First-principles data

WC predicts that zinc-blende beryllium oxide (under biaxial strain of -1.6% in the (111) plane) has a strain energy of 6.423 meV atom⁻¹ and a mean biaxial stress (tension positive) of -9.441 GPa.